At the HSE06 hybrid DFT level, As2BaK2 [P4_2/mnm] shows a calculated band gap of 0.73 eV.
At the HSE06 hybrid DFT level, Si-XII shows a calculated band gap of 0.25 eV. In experiments on Si (phase not stated), the band gap is 1.12 eV (indirect, intrinsic).
According to r²SCAN+rVV10, HfNNaO [R-3m] has a calculated band gap of 3.90 eV.
At the r²SCAN+rVV10 level, MnNa2O6Te [P-31c] shows a calculated band gap of 2.69 eV.
At the HSE06 hybrid DFT level, ordered ZrSe2.5S0.5 [Pm] shows a calculated band gap of 1.19 eV.
According to DD-r²SCANH, BBeF5 [P2_12_12_1] has a calculated band gap of 15.54 eV.
At the HSE06 hybrid DFT level, AlF2HO [I4_1/amd] shows a calculated band gap of 7.53 eV.
According to DD-r²SCANH with spin-orbit coupling, GaKSe6Sn2 [P1] has a calculated band gap of 2.63 eV.
According to r²SCANh, Ba2PbTiO6 [Fm-3m] has a calculated band gap of 2.86 eV.
According to r²SCAN+U+rVV10, Al2H3O6V [P2_12_12_1] has a calculated band gap of 1.93 eV.
At the HSE06+D3 level, AuBrSe [P2_1/m] shows a calculated band gap of 1.16 eV.
According to r²SCAN0, CsPF6 [R-3] has a calculated band gap of 11.47 eV.
According to HSE06 hybrid DFT, HfK4Se4 [I-42m] has a calculated band gap of 3.46 eV.
At the r2SCAN meta-GGA level, AlV3 [I4/m] shows a calculated band gap of 0.20 eV. Experimentally, AlV3 (A15, Pm-3n) has a band gap of 0 eV (a metal, no gap).
According to HSE06 hybrid DFT, AgITe3 [Pma2] has a calculated band gap of 1.36 eV.
According to HSE06 hybrid DFT, AgAuBr4 [P2/c] has a calculated band gap of 1.05 eV.